* Al3PdIr2Zr3, (10-10)-oriented slab, ≈12-Å-thick layer with the outermost Zr substituted by Hf, indices in the ordered crystal's lattice basis: DFT (PBEsol) average nearest-neighbor distance ⟨dNN⟩ 2.617 Å, vertical distance between the top and bottom atoms 10.70 Å, substituent–host nearest-neighbor distance in the film 2.616 Å
* AuAg (space group P-6m2), (11-20) surface, 7.1 Å film: r2SCAN meta-GGA average nearest-neighbor distance ⟨dNN⟩ 2.787 Å, film thickness t from the outermost nuclear positions 5.705 Å, separation of the closest pair of atoms 2.739 Å